DFT results

Within HSE06 ΔSCF on r2SCAN geometries, the complex formed by hydrogen in an interstitial position and oxygen-site fluorine in α-SnO (P4/nmm, no. 129) (charge +2, atom: Sn with 3 O at 2.11 to 2.33 Å and 1 F at 2.48 Å, 2.5 Å from the defect) (remark: such values missed their lab check, which had only other elements) is found to have a Sn 3d XPS chemical shift relative to the defect-free host of 0.62 eV.

Within r2SCAN ΔSCF, C on P's site next to Sn on In's site in zinc-blende InP (F-43m) (charge 0, atom: Sn with 1 C at 2.18 Å and 3 P at 2.57 Å, part of the defect) (remark: such values missed their lab check, which had only other elements; one k-point can split like atoms by about 0.3 eV) is found to have a Sn 3d binding energy minus that of tin substituting for indium in charge state +1 of -0.46 eV, a Sn 3d BE shift due to initial-state effects, relative to the Sn-on-In defect at q = +1 of -0.49 eV and a core-hole screening contribution to the Sn 3d binding-energy shift with respect to substitutional Sn_In with charge +1 of 0.03 eV.